* α-Al<sub>2</sub>O<sub>3</sub>, arsenic on the aluminum site, charge -1, spin 1/2, about C3 symmetry, nucleus: Al with 6 O at 1.85 to 1.99 Å, 4.63 Å from the atom with the most spin, mean of 3 alike: r2SCAN on HSE06 geometries ²⁷Al C<sub>Q</sub> 2.41 MHz, site spin magnetisation (Voronoi-cell integration) 0.001 electrons
* zincblende AlP, zirconium on the aluminum site, q = +1, defect density 1×10²⁰ cm⁻³, without phonon-carrier scattering: HSE06 (partly with r2SCAN force constants) + T-matrix and Boltzmann transport (remark: the same calculation in r2SCAN missed its lab check on dopants that give free carriers; the defect's scattering is probably a little low; from a small supercell, whose images affect the defect strongly) 300 K lattice thermal conductivity with phonon MFPs boundary-limited to 20 nm 10.5 W m-1 K-1, 300 K lattice thermal conductivity with phonon MFPs boundary-limited to 100 nm 19.8 W m-1 K-1, 300 K lattice thermal conductivity with phonon MFPs boundary-limited to 1000 nm 30.2 W m-1 K-1
* one bromine atom incorporated on the aluminum sublattice of Al<sub>3</sub>Sc at 2.5 Å below the Al/Sc-terminated (111) face: r2SCAN+rVV10 on rescaled rev-vdW-DF2 geometries (remark: the same calculation in rev-vdW-DF2 missed its lab check on pure metals; metastable, as the impurity lies over 1 eV lower away from the site) reaction energy for substituting Br for Al, consuming HBr(g) and yielding ½ H<sub>2</sub>(g) and Al(s) 1.53 eV, segregation energy E<sub>seg</sub> with respect to the same type of site at a depth of 4.9 Å (negative if this site is favoured) -0.43 eV
* MoOI<sub>3</sub>(ads) → MoOI<sub>2</sub>(ads) + I(ads) on Si-terminated Mo<sub>3</sub>Si(110): optB88-vdW//rev-vdW-DF2 (remark: this method puts whole depositions too far uphill) reaction energy at infinite separation of the adsorbed species -0.24 eV
* bare monoclinic ZrO2(-111), F atom (bonded to Zr of the surface) of reacted XeF2 (split into Xe (on Zr) and 2 × F (on Zr)), coverage 0.75 per nm²: HSE06 ΔSCF on r2SCAN+rVV10 geometries (remark: not checked against measurements; other products may be lower) F 1s binding energy shift relative to F bonded to Xe in gas-phase XeF<sub>2</sub> -2.62 eV
* bcc W(110)/C/bcc W(110) junction with 12.3 C atoms per nm², stacking from bottom to top, close-packed rows parallel: LAK + Landauer transport (remark: the same calculation in r2SCAN missed its lab check on sharp joins of pure metals; an idealized interface) AR 1.41 fΩ m², ⟨R⟩, average electron reflection probability 49.6 %, area-normalised Landauer conductance, G/A 0.3510 ×10¹⁵ S/m²
* one Pd atom on an ideal, vacancy-free InSe ML membrane (freestanding), at the saddle point for penetration through the sheet: r2SCAN+rVV10 distortion energy of the sheet 0.45 eV
* clean (110)-oriented RuAl surface, C atom (bonded to H and 2 C, and to 2 Ru and Al of the surface; one of 3 alike) of intact adsorbed NiCp2, adsorption density 1.00 nm⁻²: RPBE ΔSCF on r2SCAN+rVV10 geometries (remark: its lab check passed, but had no case like this; partly dissociated, with a bond stretched by over 18%) C 1s binding energy (referenced to the Fermi level, calibrated to one measured line) 284.78 eV
* polar orthorhombic ZrO<sub>2</sub> (space group 29) with a cation-site Ce fraction of 18.8%, fully relaxed (zero stress), one Zr<sub>26</sub>Ce<sub>6</sub>O<sub>64</sub> SQS realization, single ferroelectric domain, Voigt axes 1 ∥ long lattice vector and 3 ∥ P counted from fluorite: PBEsol (remark: not checked against measurements) elastic stiffness C<sub>44</sub> 71 GPa, elastic stiffness C<sub>55</sub> 65 GPa, elastic stiffness C<sub>66</sub> 94 GPa
* bare Ru(0001) versus methylated amorphous SiO2 (a model of SiOCH), with 2.8 Si-CH3 and 1.4 OH per nm², initial uptake of (1,3-cyclohexadiene)(p-cymene)ruthenium after the inhibitor (dimethylamino)trimethylsilane (100 Pa; a layer with a one-molecule gap in each cell wherever it stays, which leaves SiOCH with none), precursor at 10 Pa: transition-state theory on rev-vdW-DF2//r2SCAN+rVV10 (no better than guessing on published processes) (remark: this method missed its lab check on sticking probabilities; first steps on ideal surfaces, not a film's selectivity; one patch of a glass that a learned potential made; the limits are for a further step that takes 1 s or no time; the slab may have a lower form; this approach missed its lab check on selectivity; uptake on Ru(0001) may be too high; uptake on SiOCH may be too low) minimum log10 ratio of the uptake rate on Ru(0001) to that on SiOCH at 150 °C 9.8, minimum log10 ratio of the uptake rate on Ru(0001) to that on SiOCH at 250 °C 3.3, minimum log10 ratio of the uptake rate on Ru(0001) to that on SiOCH at 350 °C 0.8, log10(uptake rate on Ru(0001) / uptake rate on SiOCH) at 150 °C, upper limit 16.1, log10(uptake rate on Ru(0001) / uptake rate on SiOCH) at 250 °C, upper limit 16.9, log10(uptake rate on Ru(0001) / uptake rate on SiOCH) at 350 °C, upper limit 14.1
* cubic AlAs, selenium on the arsenic site, under the most favourable growth conditions for the dopant, Δμ_Se = -1.68 eV and Δμ_As = -1.25 eV relative to the elemental phases: r2SCAN with HSE06 band edges + a hydrogenic model with r2SCAN's band mass (remark: not checked against measurements) energy of formation for net charge 0 with the electron chemical potential at the VBM 1.06 eV
* clean w-ZnO(10-10), reaction Zn* + 2 HCl(g) + en(g) → Zn vacancy holding 2 H + ZnCl2(en)(g) (en = ethylenediamine) at a top Zn atom (originally bonded to 3 O), periodic surface cell, 1.34 nm² in area: rev-vdW-DF2//r2SCAN+rVV10 (remark: not checked against measurements) overall reaction energy per atom removed -2.76 eV
* Cl loss from SiCl2CH3* to give SiClCH3* and Cl* on Si-terminated C49-TiSi2(021) (a axis shortest, b axis longest): harmonic transition-state theory on optB88-vdW//rev-vdW-DF2 (remark: the same calculation in rev-vdW-DF2 missed its lab check on barriers; the saddle is mainly another motion than the bond's breaking) log10 of the forward rate coefficient in s⁻¹ at 200 °C 6.6, log10 of the forward rate coefficient in s⁻¹ at 300 °C 7.6, log10 of the forward rate coefficient in s⁻¹ at 400 °C 8.3, log10 of the backward rate constant in site⁻¹ s⁻¹ at 300 °C and unit coverages 4.3
* the gas-phase dissociation CrOBr2⁺ → CrOBr + Br⁺: ωB97M-V//ωB97X-D3(BJ) (remark: not checked against measurements; spin-contaminated) dissociation energy D_0 4.20 eV
* 3C-SiC (F-43m), interstitial H: HSE06 shortest H–C bond length, q = +1 1.11 Å, shortest H–Si bond length, q = -1 1.82 Å
* GaN (P63mc), interstitial H at the threading mixed (a+c) dislocation, Burgers vector 1/3⟨11-23⟩, line along [0001], glide plane (1-100), lowest core structure found, one defect per 10.4 Å of line: r²SCAN (remark: this method missed its lab check in Si; may not be converged with the cell's size) binding energy to the dislocation in charge state +1 (positive = attractive) 2.32 eV, binding energy to the dislocation in charge state -1 (positive = attractive) 3.45 eV